crystal  case  method  remark  change in vacuum level on adsorption (after minus before) [eV]
dehydrated a-SiO2 surface carrying free OH groups (1.4 per nm²) alongside strained, exposed Si atoms  reacted TaCl5 (inserted into a surface Si-O bond), surface coverage 0.69 nm⁻²  r²SCAN on r²SCAN+rVV10 geometries  one small patch, and a learned potential made the glass; the surface is metastable, as it has a lower form; other products may be lower  0.48